Simulation summary

According to scalar-relativistic r2SCAN, an isolated pair of neutral Ge and Kr atoms (lowest electronic state found, positive if the Kr end is positive) has a dipole moment (1.2 Å apart) of 4.40 D, a dipole moment (1.3 Å apart) of 4.56 D, a dipole moment (1.4 Å apart) of 4.65 D, a dipole moment (1.5 Å apart) of 4.66 D, a dipole moment (1.6 Å apart) of 4.59 D and a dipole moment (1.8 Å apart) of 4.23 D.

At the ωB97X-D3(BJ) level, gaseous Nb(CH3O)Br4 shows a dipole moment of 4.20 D.

At the ωB97M-V without VV10//ωB97X-D3(BJ) level, gaseous ZrMeF2 (name: difluoro(methyl)zirconium) shows a dipole moment of 1.25 D.

According to scalar-relativistic r2SCAN, an isolated pair of neutral Si and Ru atoms (lowest electronic state found, positive if the Ru end is positive) has a dipole moment (1.8 Å apart) of 0.87 D and a dipole moment (2 Å apart) of 1.21 D.

At the ωB97M-V without VV10//ωB97X-D3(BJ) level, gaseous S(O)H (name: hydridooxosulfur) shows a dipole moment of 2.32 D.

According to ωB97M-V without VV10//ωB97X-D3(BJ), gaseous IrClBr (name: bromochloroiridium) has a dipole moment of 0.42 D.

According to ωB97M-V without VV10//ωB97X-D3(BJ), gaseous BOCl2 (name: dichlorooxoboron) has a dipole moment of 0.61 D.

At the PBE0-D3(BJ) level, gaseous Al(Me-amd)3 (Me-amd: N,N'-dimethylacetamidinato) shows a dipole moment of 0.01 D, a HOMO energy of -5.20 eV, a calculated HOMO-LUMO gap of 4.91 eV, a zero-point energy of 1034.4 kJ/mol, a standard entropy at 298 K of 738 J/(mol K) and a harmonic wavenumber of the strongest infrared band of 1635 cm-1.

At the ωB97M-V without VV10//ωB97X-D3(BJ) level, gaseous Ru(allyl)Br(CO) (name: (allyl)bromo(carbonyl)ruthenium) shows a dipole moment of 4.56 D.

At the PBE0-D3(BJ) level, gaseous Ge(OtBu)4 shows a dipole moment of 0.01 D, a HOMO energy of -7.69 eV, a calculated HOMO-LUMO gap of 7.43 eV, a zero-point energy of 1325.8 kJ/mol, a standard entropy at 298 K of 731 J/(mol K) and a harmonic wavenumber of the strongest infrared band of 992 cm-1.

At the ωB97M-V without VV10//ωB97X-D3(BJ) level, gaseous V(NMe2) (name: (dimethylamido)vanadium) shows a dipole moment of 0.72 D.

At the PBE0-D3(BJ) level, gaseous Ru(chd)(CO)3 (chd: 1,3-cyclohexadiene) shows a dipole moment of 2.65 D, a HOMO energy of -6.57 eV, a calculated HOMO-LUMO gap of 5.84 eV, a zero-point energy of 396.4 kJ/mol, a standard entropy at 298 K of 462 J/(mol K) and a harmonic wavenumber of the strongest infrared band of 2092 cm-1.

At the PBE0-D3(BJ) level, gaseous Pt(CO)4 shows a dipole moment of 0.00 D, a HOMO energy of -7.80 eV, a calculated HOMO-LUMO gap of 6.83 eV, a zero-point energy of 81.7 kJ/mol, a standard entropy at 298 K of 411 J/(mol K) and a harmonic wavenumber of the strongest infrared band of 2141 cm-1.

According to ωB97M-V without VV10//ωB97X-D3(BJ), gaseous NbFCl (name: chlorofluoroniobium) has a dipole moment of 0.88 D.

At the ωB97M-V without VV10//ωB97X-D3(BJ) level, gaseous Si(SH)3 (name: tris(sulfanyl)silicon) shows a dipole moment of 1.46 D.

At the ωB97X-D3(BJ) level, gaseous Pt(SiH3)2(PF3)3 shows a dipole moment of 0.10 D.

At the ωB97M-V without VV10//ωB97X-D3(BJ) level, gaseous Ru(allyl)Cl(CO) (name: (allyl)(carbonyl)chlororuthenium) shows a dipole moment of 4.54 D.

According to scalar-relativistic r2SCAN, the isolated neutral Ag–Bi diatomic system (lowest-lying state found, taken as positive with the positive pole at Bi) has a dipole moment (0.4 Å apart) of 2.96 D, a dipole moment (0.45 Å apart) of 3.61 D, a dipole moment (0.5 Å apart) of 3.21 D, a dipole moment (0.6 Å apart) of 2.63 D, a dipole moment (0.7 Å apart) of 1.49 D and a dipole moment (0.8 Å apart) of 1.26 D.

At the PBE0-D3(BJ) level, gaseous NbF4(OMe) shows a dipole moment of 4.23 D, a HOMO energy of -9.67 eV, a calculated HOMO-LUMO gap of 7.35 eV, a zero-point energy of 134.5 kJ/mol, a standard entropy at 298 K of 394 J/(mol K) and a harmonic wavenumber of the strongest infrared band of 712 cm-1.

At the PBE0-D3(BJ) level, gaseous [ScF3]2 shows a dipole moment of 0.01 D, a HOMO energy of -11.44 eV, a calculated HOMO-LUMO gap of 9.24 eV, a zero-point energy of 35.8 kJ/mol, a standard entropy at 298 K of 427 J/(mol K) and a harmonic wavenumber of the strongest infrared band of 735 cm-1.

According to ωB97M-V without VV10//ωB97X-D3(BJ), gaseous Ti(vinyl)Cl3 (name: trichloro(vinyl)titanium) has a dipole moment of 2.08 D.

At the scalar-relativistic r2SCAN level, the isolated neutral O–F diatomic system (lowest-lying state found, taken as positive with the positive pole at F) shows a dipole moment (0.8 Å apart) of 1.86 D, a dipole moment (0.9 Å apart) of 1.46 D, a dipole moment (1 Å apart) of 1.16 D, a dipole moment (1.1 Å apart) of 0.85 D and a dipole moment (1.2 Å apart) of 0.53 D.

According to ωB97M-V without VV10//ωB97X-D3(BJ), gaseous HCOOH (name: formic acid) has a dipole moment of 1.53 D and a mean static electronic polarizability of 3.32 Å³.

According to PBE0-D3(BJ), gaseous AlH2(NHtBu) has a dipole moment of 1.35 D, a HOMO energy of -6.90 eV, a calculated HOMO-LUMO gap of 6.15 eV, a zero-point energy of 398.9 kJ/mol, a standard entropy at 298 K of 370 J/(mol K) and a harmonic wavenumber of the strongest infrared band of 589 cm-1.